DFT results

- YCuSnTeSe₂ (Cmcm): r2SCAN+rVV10 shifted to the HSE06 gap refractive index extrapolated to infinite wavelength 3.38, electronic contribution to the dielectric constant 11.4, optical constant n at 589 nm 4.47, long-wavelength Δn 0.357, birefringence Δn at 589 nm 0.991, threshold energy for direct absorption of 1 per micrometer 1.92 eV
- Na₅ReN₄ (Pmmn): r2SCAN shifted to the HSE06 gap refractive index extrapolated to infinite wavelength 2.03, electronic contribution to the dielectric constant 4.13, optical constant n at 589 nm 2.13, long-wavelength Δn 0.078, birefringence Δn at 589 nm 0.096, Abbe coefficient 13